Simulation summary

crystal	space group	theory	formation energy [eV atom⁻¹]
Bi<sub>2</sub>Fe<sub>2</sub>Rb	No. 139	MACE-MPA-0 (machine-learned potential)	0.17
orthorhombic RuTiCaBaO$_{6}$	No. 47	DFT (LDA)	-2.82